Simulation summary

Calculations on InTaSe2 in P-6m2 with r²SCAN yield a Re εr at 633 nm wavelength of 5.7 and an absorptive part ε2 of the complex permittivity for 633 nm light of 7.5.
With r²SCAN, we obtain for BaGaAl3 in I4mm a Re εr at 633 nm wavelength of 7.8 and an absorptive part ε2 of the complex permittivity for 633 nm light of 32.
Calculations on RuZn₅ in Immm, No. 71 with r²SCAN yield a Re εr at 633 nm wavelength of 6.0 and an absorptive part ε2 of the complex permittivity for 633 nm light of 14.
Calculations on TiCuGa in Cmcm, No. 63 with r²SCAN yield a Re εr at 633 nm wavelength of 5.5 and an absorptive part ε2 of the complex permittivity for 633 nm light of 26.